Calculated properties

MgFePt$_{2}$ (P4/mmm, #123), (001) biaxial strain, ε = -0.5%
functional: PBEsol+DMFT
largest long-lived d-shell local moment in the paramagnetic state: 2.783 μB
largest unscreened (instantaneous) d-shell local moment: 2.941 μB

BaPbSO$_{6}$ (P312, #149)
functional: WC
V/N: 14.8 Å^3/atom

IrB (P63/mmc)
functional: HSE06 hybrid DFT
V/N: 10.3 Å^3/atom

Hg4SSeTe2 (I-42m), +1.2% uniaxial strain along [110]
functional: Stillinger-Weber (force field)
E(ε) − E(0): 0.595 meV/atom
tension-positive uniaxial stress: 0.542 GPa

Ba$_{2}$V$_{3}$O$_{9}$ (P2$_{1}$, #4), +2.25% strain applied along the [001] axis
functional: PET-OMat-S (machine-learned potential)
lowest optical-branch frequency at the BZ center (negative for an imaginary mode): 52.07 1/cm

CoCu$_{4}$ (C2/m, #12)
functional: r2SCAN+SOC
calculated VBM–CBM gap: 0.00 eV

InAl3SbAs3 (P3m1)
functional: DFT (PBEsol)
hole eff. mass (directional harmonic avg.): 0.195 m0
G$_{VRH}$: 31.36 GPa
E$_{VRH}$: 80.50 GPa
stiffness matrix element C11: 107.5 GPa
stiffness matrix element C12: 43.00 GPa

Pb$_{2}$CdSnS$_{4}$ (R3m, #160)
functional: HSE06 hybrid DFT
calculated E$_{g}$^dir: 0.766 eV

ordered Hf$_{0.5}$Zr$_{0.5}$GeO$_{4}$ (Cm, #8), 5 GPa
functional: HSE06 hybrid DFT
V/N: 11.9 Å^3/atom

EuMnSbF (Pmmn, #59), 4.5 GPa
functional: DFT (PBEsol)
lattice parameter a: 4.033 Å
cell length b: 4.090 Å
c-axis lattice parameter: 8.849 Å
calculated density: 7.910 g cm⁻³
average nearest-neighbour interatomic distance: 2.518 Å
shortest F–neighbor distance in the first coordination shell: 2.440 Å

ZrPt$_{8}$ (I4/mmm, #139)
functional: PET-OMat-S (machine-learned potential)
V/N: 16.0 Å^3/atom

Pb4GeSe3Te2 (R3m)
functional: PET-OMat-S (machine-learned potential)
remark: without LO-TO splitting
highest optical phonon frequency at Γ: 149 1/cm

wurtzite BeTe (P63mc), +1.5% biaxial strain in the (11-20) plane, other dimensions held
functional: WC
E(ε) − E(0): 4.117 meV/atom
mean biaxial stress (tension positive): 2.139 GPa

AlMo$_{7}$ (P4/mmm, #123)
functional: HSE06 hybrid DFT
formation energy: 0.00 eV per atom

ordered BeMgSe$_{1.5}$Te$_{0.5}$ (R3m, #160)
functional: N12
stiffness matrix element C44: -14.88 GPa

FePd$_{2}$Cu (P4/mmm, #123), +1.5% strain applied along the [001] axis
functional: r2SCAN meta-GGA
remark: without LO-TO splitting
highest optical phonon frequency at Γ: 250 1/cm